Calculated properties

Crystal	Symmetry	Theory	Remark	Excess enthalpy over a mechanical mixture of P63mc ZnTe and P63mc HgTe [meV per atom]
Hg$_{2}$ZnTe$_{3}$	#36	HSE06	doubtful: it includes the strain energy of another functional's geometry	-0.730
Hg$_{5}$ZnTe$_{6}$	#157	r²SCAN	-	4.447